## Si₂Ti in Cmcm, bound S–vacancy pair, with the vacancy on the Ti site,, S adjacent to 8 Si
r²SCAN results
shortest S-Si distance: 2.27 Å
distance of S from the nearest ideal Ti site (a vacated one): 0.87 Å